At the HSE06 level, Cu2HfBr6 (C2/m) shows a calculated band gap of 3.2 eV. According to HSE06, K2ZnF4 (I4/mmm) has a calculated least direct gap of 8.13 eV. At the DFT code (PBEsol) level, HfO2: monoclinic HfO2 with 1 Cu, 1 F and 1 H added, and 1 O removed, in charge state +1, structure f0d6e6 shows an energy from the start of -1.66 eV. At the DFT code (PBEsol) level, Si: silicon with 2 B and 1 Pt added, and 1 Si removed, in charge state −2, structure c9a906 shows an energy from the start of -1.35 eV. At the r2SCAN level, TiNbSi3Sb (Cmcm) shows a density of 5.93 g/cm³, an energy above competing phases of 34 meV/atom, a cohesive energy of 5.11 eV/atom and a states at Fermi level of 0.17 per eV per atom. At the r2SCAN level, CaY2CF4 (R-3m) shows a density of 4.47 g/cm³ and a cohesive energy of 5.95 eV/atom. At the r2SCAN level, Co2Ni3Al4 (P-31m) (remark: the magnetic order is undecided) shows a largest atomic moment of 2.02 μB, a magnetisation of 0.03 T, a size of the spin polarisation at Fermi level of 3 % and a lead of parallel spins over the best other order of 0.0 meV per magnetic atom. According to VASP (mBJ), a 1.7 µm, 1×10¹⁵ cm⁻³ doped GaP layer has a breakdown voltage of 86.5 V, an electrons' ionisation threshold of 3.45 eV and an electrons' drift velocity at breakdown of 0.682 10⁷ cm/s. At the RPBE level, a NbCuGa2(111) slab (P4/mmm) shows an adsorption energy of H by RPBE of -0.43 eV. According to our DFT code (PBE), the Au3Ni/Re(0001) slab strained by +0.5% and held at 400 °C has a d-band centre of -3.82 eV, a lowest exchange energy with the second layer of 0.88 eV, a CO adsorption energy of -1.35 eV, a M-CO stretch of atop CO of 467 cm⁻¹ and a C-O stretch of atop CO of 2027 cm⁻¹. At the r2SCAN level, LiAlO2 (P41212) shows a net magnetic moment of 0.0 μB/atom. At the DFT code (r²SCAN) level, GaAs doped to 10^19.4 cm⁻³ with beryllium, grown at 750 °C in 10^−1 bar of hydrogen with the anion chemical potential a fraction 0.5 of the way from the anion-poor to the anion-rich limit, and subsequently annealed at 400 °C (remark: in holes, at the solubility limit) shows a log10 of the doping limit per cm³ of 20.54. According to our DFT code (PBEsol), GaN: GaN with 1 C and 3 F added, in charge state −1, structure e5f2c5 has an energy from the start of -0.03 eV. According to r2SCAN, CsSiBr3 (P21/m) has an electronic permittivity by r2SCAN of 3.23. At the r2SCAN level, Ni2FeSe4 (C2/m) shows a largest atomic moment of 3.31 μB, a magnetisation of 0.16 T, a size of the spin polarisation at Fermi level of 62 % and a lead of parallel spins over the best other order of 25 meV per magnetic atom. At the r2SCAN level, CeOs2B2 (I4/mmm) shows a density of 11.76 g/cm³, an energy above competing phases of 121 meV/atom, a cohesive energy of 6.93 eV/atom and a states at Fermi level of 0.91 per eV per atom.